Q: What does r²SCAN-L give for rocksalt GaTe (Fm-3m, No. 225)?
A: The density of states within about 0.2 eV of the Fermi level is 0.434 states/eV per atom and the mean Fermi velocity is 10.41 10⁵ m/s.

Task: estimate the r²SCAN result for a (110)-oriented Al3Ni4Zn surface (P4/mmm, No. 123) (6.1 Å thick layer).
Answer: density of states within about 0.2 eV of the Fermi level 0.455 states/eV per atom

Q: What does HSE12s give for a (110)-oriented CoFe5Ni4 surface (P4/mmm, No. 123) (5.2 Å thick layer)?
A: The density of states within about 0.2 eV of the Fermi level is 0.185 states/eV per atom and the largest spin moment on one atom is 3.488 μB.

Q: What does BLYP give for Ag4Al (I4/m, No. 87)?
A: The density of states within about 0.2 eV of the Fermi level is 0.279 states/eV per atom.